DFT results

Task: estimate the r2SCAN result for LaNi2RuGa4 (#166).
Answer: real permittivity ε′ at 633 nm 0.55 and ε″(633 nm) 17